Q: What does r2SCAN+rVV10 give for a Sn_{Ga} center in GaMoTa2 (P4/mmm) (1/8 substitution)?
A: The ΔE_sub is 0.92 eV.

Task: estimate the HSE06 result for a Sn_{Si} center in Au3BaSi (P2_1/m) (1/6 substitution).
Answer: ΔE_sub 0.09 eV

Task: estimate the r2SCAN-L result for P substituting for V in VSe (P63/mmc) (1 in 18) (remark: not the ground state; doubtful: it includes the strain energy of another functional's geometry).
Answer: ΔE_sub 2.45 eV

Q: What does PBEsol give for a Hg_{Zn} center in ZnMg2O3 (P4_2/mmc) (1/8 substitution)?
A: The ΔE_sub is 2.59 eV.

Q: What does rMS-RPBEl give for a Sn_{In} center (site 1 of 4) in In5Rh (Pmma) (1/20 substitution) (remark: doubtful: it includes the strain energy of another functional's geometry)?
A: The ΔE_sub is 0.03 eV.

Q: What does LDA give for a Sc_{Hf} center (6-fold site) in RhHf2 (Fd-3m) (1/16 substitution) (remark: doubtful: it includes the strain energy of another functional's geometry)?
A: The ΔE_sub is -0.07 eV.

Q: What does rVV10 give for a Cd_{Sb} center in SnSbAs2 (R3m) (1/7 substitution)?
A: The ΔE_sub is 0.16 eV.

Q: What does PBEsol give for a Bi_{Sn} center in SnZn2Rh4Si (P4/mmm) (1/4 substitution)?
A: The ΔE_sub is 1.67 eV.